DFT results

## bare monoclinic ZrO2(-111), surface Zr atom (bonded to 6 O, and to F of the adsorbate; 1.1 Å below the adsorbate-free surface's top heavy atom; one of 3 alike) beside intact adsorbed WF6, coverage 0.75 per nm²
PBEsol ΔSCF on r²SCAN+rVV10 geometries results
remark: its lab check passed, but had no case like this; its calibration, in a metal, may not carry over; at best metastable, as a reacted form is lower; less sure for a transition metal in a compound
EB(Zr 3d5/2) (adsorbate-free surface E_vac = 0, calibrated to one experimental line): 186.62 eV